| compound | system | method | remark | log10 of the uptake rate ratio of W(110) to Si$_3$N$_4$ at 150 °C | log10 of the uptake rate ratio of W(110) to Si$_3$N$_4$ at 250 °C | log10 of the uptake rate ratio of W(110) to Si$_3$N$_4$ at 350 °C |
|---|---|---|---|---|---|---|
| adsorbate-free W(110) against non-crystalline Si$_3$N$_4$ with 4.3 NH$_2$ and 4.3 NH per square nanometre | initial uptake of bis(ethylbenzene)molybdenum after the inhibitor 3-hexyne (100 Pa; a layer with a one-molecule gap in each cell wherever it stays), precursor gas at 10 Pa | transition-state theory on optB88-vdW//r2SCAN+rVV10 (no better than guessing on published processes) | r2SCAN+rVV10 missed its lab check on sticking probabilities; first steps on ideal surfaces, not a film's selectivity; one patch of a glass that a learned potential made; the slab has a lower form; this approach missed its lab check on selectivity; uptake on Si3N4 is rough; uptake on W(110) is rough | 13.9 | 11.3 | 9.5 |